Computed values

Compound & Space group & Method & Remark & Magnetic moment [Bohr magnetons per atom] \\
\hline
Bi1 Br1 Gd4 O4 & No. 12 & r²SCAN+rVV10 & - & 0.00 \\
Hg1 N4 P2 & No. 82 & r2SCAN meta-GGA & - & 0.00 \\
Bi1 I1 Te1 & No. 156 & r²SCAN+D3 & - & 0.00 \\
As1 Ba1 Rh1 & No. 198 & r2SCAN meta-GGA & - & 0.00 \\
O2 Os1 & No. 62 & r2SCAN meta-GGA & - & 0.00 \\
antiperovskite Ba3SnO & No. 221 & r²SCAN+rVV10 & - & 0.00 \\
Li4 Mn2 Sb3 & No. 36 & r2SCAN meta-GGA & - & 1.00 \\
CsNaMnF5 & Amm2 & r²SCAN+U & - & 0.00 \\
B4 Co1 Fe2 Mn1 & No. 6 & r2SCAN meta-GGA & - & 0.00 \\
Al1 F6 Hg2 Sc1 & No. 225 & r2SCAN meta-GGA & - & 0.00 \\
Ca1 K1 Na1 Pb1 & No. 216 & r2SCAN meta-GGA & - & 0.00 \\
BiPdO2Cl & P4mm & r²SCAN+rVV10 & - & 0.00 \\
Ge3 La5 & No. 12 & r²SCAN+rVV10 & - & 0.00 \\
LiNi2Si2 & P-3m1 & r2SCAN meta-GGA & - & 0.00 \\
Fe3 Ga1 N4 & No. 121 & r2SCAN meta-GGA & - & 0.00 \\
Ga2 Ni5 Zn1 & No. 25 & r2SCAN meta-GGA & - & 0.00 \\
Hg1 Na2 S4 Sn1 & No. 82 & r2SCAN meta-GGA & - & 0.00 \\
K3 Mn1 Ni3 O8 & No. 12 & r²SCAN+U & the magnetic order is undecided & 0.27 \\
La2RhIr3Si4 & Ibam & r2SCAN meta-GGA & - & 0.00 \\
LaCoSi & P4/nmm & DFT (PBE) & - & 0.11 \\
Pb1 S2 Sn1 & No. 31 & optB86b-vdW & - & 0.00 \\
Be1 Nd1 Si1 & No. 194 & DFT (PBE) & 4f moments left out & 0.00 \\
Au1 F1 La2 N2 & No. 10 & r2SCAN meta-GGA & - & 0.00 \\
F12 Ni4 Rb3 & No. 123 & r2SCAN meta-GGA & - & 0.00 \\